ωB97M-V//r2SCAN+rVV10 with a CCSD(T) cluster correction predicts that the etch step (*NH)3SiF + HF(g) + HF(g) → (*NH)2SiF2 + *NH2 + HF(g) (HF breaking the Si-N back bond, with a second HF as the proton's relay; NH in place of three of the site's O neighbours) on α-cristobalite SiO2(101) with 4.9 single silanols per nm² (1.63 nm² cell) (remark: r2SCAN+rVV10 missed its lab check on barriers; a higher saddle may lie on the way; the saddle covers only a later part of the step) has an activation energy Ea, referenced to the adsorbed state of 0.44 eV and an apparent activation barrier relative to the separated reactants of -0.40 eV.